Computed values

Task: estimate the PBEsol ΔSCF on r²SCAN+rVV10 geometries result for a Si atom (bonded to 3 C and N) of intact adsorbed SiMe3(NMe2) on dried amorphous SiO2, with strained, exposed Si and 1.4 free OH per nm² (coverage 0.69 per nm²) (remark: its lab check passed, but had no case like this; one small patch, and a learned potential made the glass; the surface is metastable, as it has a lower form).
Answer: Si 2p3/2 BE (vs. E_vac of the adsorbate-free surface, one-point calibration to experiment) 107.03 eV and Si 2p3/2 CLS relative to the substrate component -1.54 eV

Task: estimate the rev-vdW-DF2//r²SCAN+rVV10 result for the reaction OH* + H2 → H* + H2O on Cu2O(100) with 5.6 bridging OH/nm² (model of native copper oxide) (1.43 nm² supercell) (remark: not checked against measurements; the gaseous product is hardly bound there).
Answer: reaction energy from the separated reactants to the adsorbed products 0.59 eV

Q: What does DFT-LDA give for wurtzite GaN with 4.17% Be and 4.17% Sn on the cation sublattice (zero stress, one Ga44Be2Sn2N48 special quasirandom structure (SQS), single-domain) (remark: not checked against measurements)?
A: The stiffness coefficient C11 is 359 GPa, the stiffness coefficient C12 is 135 GPa, the stiffness coefficient C13 is 99 GPa, the stiffness coefficient C33 is 400 GPa and the stiffness coefficient C44 is 95 GPa.

Task: estimate the HSE result for ZrO2:Dy (6.25 cat%) in the monoclinic P21/c phase with compensating V_O on 1.56% of sites (fully relaxed, single Zr30Dy2O63 SQS) (remark: not checked against measurements).
Answer: shortest edge length of the pseudo-cubic unit cell 5.183 angstrom, middle pseudocubic lattice parameter 5.207 angstrom and largest pseudocubic lattice parameter 5.345 angstrom

Q: What does HSE06 on r²SCAN geometries give for a Ga atom (bonded to 4 O; 3.33 Å from the defect) at interstitial H (charge -1; as a hydroxyl; nearest metals Zn at 2.5 Å, Zn at 2.6 Å, Zn at 2.7 Å, Zn at 3.0 Å and Zn at 3.0 Å) in amorphous Ga-Zn mixed oxide with a molar Ga-to-Zn ratio of 1:5 (remark: such values missed their lab check; a learned potential made the glass; it may ionize in a larger cell; metals trap two of the electrons, and in HSE06 such forms are almost never as stable as charge +1)?
A: The C_Q(⁷¹Ga) is 14.1 MHz.

Task: estimate the transition-state theory on r²SCAN+rVV10 result for the reaction [C6H18NSi2]* + MoO2Cl2 → Cl* + [C6H18NSi2]MoO2Cl* at a full inhibitor layer of hexamethyldisilazane (bound by SiMe3(NHSiMe3) → Si2C6H18N* + ½ H2; 1.7 per nm²) on clean TiN(100) (lateral cell area 1.78 nm², under 10 Pa of gas) (remark: not checked against measurements; a lower path may exist; from a constrained structure, not a true saddle; in the adsorbed product the ligand only bridges to the surface; its electronic state is in doubt; the top may be a constrained point on the way into the layer; with estimated vibrations).
Answer: base-10 logarithm of the per-site net rate in s⁻¹ at 250 °C, assuming no competing reactions -17.3, base-10 logarithm of the per-site net rate in s⁻¹ at 400 °C, assuming no competing reactions -10.5 and base-10 logarithm of the per-site net rate in s⁻¹ at 550 °C, assuming no competing reactions -6.1

Task: estimate the LAK + defect scattering theory result for substitutional tungsten (WIr) in Ir (Fm-3m) (remark: spin-orbit coupling would change it).
Answer: specific residual resistivity (dilute limit) 2.34 μΩ cm per at.%

Q: What does r²SCAN-D4/SMD//B3LYP-D4 give for neutral aqueous hydrolysis of Ga(OH)2(H2O)–PH2 (a cluster mimicking GaP) at the Ga–P bond (no further explicit waters, etchant at 1 mol/L, hydrolysis) (remark: this method missed its lab check; the metal has fewer neighbors than in many solids, so may react far more easily than its film; the metal may hold too few waters; ωB97M-V's barriers on metals are below measured ones)?
A: The Δ‡G at 25 °C (greatest increase from the reactants or any preceding local minimum) is 64.3 kJ mol⁻¹ and the log10 of the per-bond transition state theory rate in s⁻¹ at 25 °C in pure H2O is 1.5.

Task: estimate the r²SCAN+rVV10 on rev-vdW-DF2 geometries result for an ordered monolayer of the carboxylic acid C12H25NO2 (R-COOH → RCOO* + ½ H2, R = 11-aminoundecyl) on bare Cu(111) substrate (grafting density 3.64 molecules/nm², 1 per simulation cell) (remark: this kind of calculation missed its lab check; such changes were mostly too negative).
Answer: ΔWF upon coating -1.60 eV

Q: What does scalar-relativistic PBE0 give for a pair of neutral Si and Co atoms in vacuum (lowest electronic state found, relative to the separated-atom limit) (remark: not checked against measurements)?
A: The pair interaction energy at an interatomic distance of 0.2 Å is 7234.9 eV, the pair interaction energy at an interatomic distance of 0.25 Å is 4609.5 eV, the pair interaction energy at an interatomic distance of 0.3 Å is 3010.2 eV, the pair interaction energy at an interatomic distance of 0.35 Å is 2034.1 eV, the pair interaction energy at an interatomic distance of 0.4 Å is 1422.7 eV and the pair interaction energy at an interatomic distance of 0.45 Å is 1021.2 eV.

Q: What does r²SCAN+rVV10 give for NH2/β-Si3N4(0001) (clean surface) (not dissociated, surface concentration 0.67E14 cm-2) (remark: the surface is metastable, as it has a lower form)?
A: The Q_Bader(adsorbate), net is -0.77 e, the vacuum energy level shift on adsorption is 0.01 eV and the absolute Hirshfeld spin moment of the adsorbate is 0.01 Bohr magnetons.

Q: What does HSE give for a +2 charged peroxide defect (self-trapped holes) in amorphous indium gallium zinc oxide (In:Ga:Zn = 1:1:4) (average over sites at the VBM) (remark: a learned potential made the glass; not checked against measurements, and a related check on crystals missed)?
A: The transition level (+2/0) below Ec is 1.72 eV and the transition level (+2/0) above Ev is 0.68 eV.

Q: What does B2GP-PLYP-D3(BJ)//ωB97X-D3(BJ) give for the gas-phase dissociation GeCl4(PMe3) → GeCl4 + PMe3 (remark: not checked against measurements)?
A: The bond dissociation energy at 0 K is 0.48 eV.

Q: What does HSE give for carbon at an interstitial site neighboring substitutional carbon (C_{i}–C_{Si}) in diamond cubic Si (Fd-3m) (charge -1, spin 1/2, about C2v symmetry, nucleus: C with 1 C at 1.44 Å and 2 Si at 1.89 Å, part of the defect and with the most spin)?
A: The isotropic ¹³C hyperfine coupling constant is 69.0 MHz, the ¹³C anisotropic hyperfine parameter b (A∥ = a + 2b) is 54.3 MHz, the spin density integrated over the atom's Voronoi cell is 0.603 electrons, the net s-electron spin within the atom's projector augmented-wave sphere is 0.020 electrons and the p-orbital spin population in the atom's PAW sphere is 0.303 electrons.

Q: What does ωB97M-V/SMD//B3LYP-D4 give for the aqueous oxidation of the Si-H bond of Si(AsH2)(SiH3)(OH)-H (a cluster model of silicon with arsenic) by HO2⁻ (3 additional explicit water molecules, 1 M etchant, stepwise oxidation) (remark: this method missed its lab check; probably too high, as this functional overestimates saddles with a long O-O bond)?
A: The G(TS2) − G(separated reactants) at 25 °C (TS2: H–O formation, Si–H and O–O cleavage) is 64.1 kJ mol⁻¹.

Q: What does harmonic transition-state theory on rev-vdW-DF2 give for the reaction TiCpCl3* → TiCl3* + (Cp)* on Si-terminated C54-TiSi2(111) precovered with 8.8 Cl per nm² (surface cell area 1.36 nm²) (remark: this method missed its lab check on clean surfaces' barriers; the surface itself rearranges; the layer rearranges into a lower form than its reference; counts from the reactant's rearranged layer; the top may be too high, as its layer is in a higher form than the reactant's; the search may have missed a lower arrangement of the layer; may include a further rebuilding of the surface; a lower path may have been missed; only an estimate, as no saddle converged; may be too fast, as any rise to the separated fragments isn't counted)?
A: The log10 of the forward rate coefficient in s⁻¹ at 200 °C is -26.2, the log10 of the forward rate coefficient in s⁻¹ at 300 °C is -19.2 and the log10 of the forward rate coefficient in s⁻¹ at 400 °C is -14.3.